Calculated properties

crystal & system & method & remark & result \\
\hline
gaseous Zr(NH2)(NMe2) & name: amido(dimethylamido)zirconium & ωB97M-V//ωB97X-D3(BJ) & a ground state's spin is unsure; spin-contaminated; not a one-electron transition, so may not be a spectrum's first strong band & cation relaxation energy (E$_{relaxed}$ − E$_{neutral}$ geometry) -0.17 eV \\
gaseous SiHBr & name: bromosilylene & ωB97M-V//ωB97X-D3(BJ) & - & cation relaxation energy (E$_{relaxed}$ − E$_{neutral}$ geometry) -0.32 eV; E(anion//anion) − E(anion//neutral) -0.17 eV \\